r²SCAN run on rutile-type O2Ta, neutral tantalum vacancy, Ta-rich regime (remark: Another defect let the crystal relax to a form that is 11 meV per atom lower, so the crystal is unstable at 0 K, and these numbers are for the undistorted form) finished: defect formation energy = -0.05 eV
r²SCAN run on ordered TiGe0.25Si1.75 in #2, neutral silicon vacancy, under Si-rich conditions, 2i site with fractional coordinates 0.17, 0.62, 0.78 finished: defect formation energy = 0.55 eV
r²SCAN+U run on CaO7V3 in #62, neutral calcium vacancy, Ca-rich regime finished: defect formation energy = 7.45 eV
r²SCAN run on B4Ir4Y in #86, neutral yttrium vacancy, Y-rich regime finished: defect formation energy = 4.35 eV